With HSE06+BSE, we obtain for filled β-cristobalite-type CsTaN2 a median optical excitation energy of 4.456 eV. With DFT (PBEsol), we obtain for cubic La3HgO in Pm-3m an E_f of -1.43 eV atom⁻¹. Calculations on tetragonal MgTl2Se4 in P-42m with hybrid DFT (HSE06) yield an E_f of -0.56 eV atom⁻¹. With DFT (r2SCAN), we obtain for rhombohedral Co2Pt2Rh3 in R3m (same cell size and shape as Co2Pt2Cu3) a DOS near EF (about ±0.2 eV) of 1.128 states/eV per atom, a spin polarization around the Fermi energy of -11.69 % and a highest spin moment of any atom of 2.050 μ_B. With HSE06+D3(BJ), we obtain for As2SSe2 in C2/m (at 0.5 GPa) a calculated E_gap of 1.11 eV. In the lab, As2SSe2 (amorphous) at ambient pressure shows an optical gap of 1.94 eV. Calculations on monoclinic FeNb2Se6 in C2/m with hybrid DFT (HSE06) yield a total magnetic moment per atom of 0.29 μB/atom. With DFT (PBEsol), we obtain for trigonal HfTa2SiC4 in P3m1 a DOS near EF (about ±0.2 eV) of 0.202 states/eV per atom. With MACE-MPA-0 (machine-learned potential), we obtain for tetragonal MnNi5Al4 in P4/mmm a lowest optical-branch frequency at the BZ center (negative for an imaginary mode) of 88.54 cm⁻¹. With DFT (r2SCAN), we obtain for Zr2NbMn2 in Immm a Debye characteristic temperature from elastic data of 347.4 K. With DFT (r2SCAN), we obtain for tetragonal La3Zn2N3P2 in I4/mmm an E_f of -0.97 eV atom⁻¹. Calculations on rhombohedral Ta3WB3 in R3m (+1.5% axial strain in the [0001] direction) with DFT (PBEsol) yield a volume per atom of 12.8 A^3/atom. Calculations on trigonal BaSrAg2Sb2 in P-3m1 with PET-MAD-S 1.6 (machine-learned potential) yield an elastic constant C44 of 23.69 GPa, a Poisson's ratio (Hill) of 0.236, a speed of sound (longitudinal, polycrystalline) of 3.501 km/s, a polycrystalline transverse sound velocity of 2.057 km/s and a Debye characteristic temperature from elastic data of 218.2 K.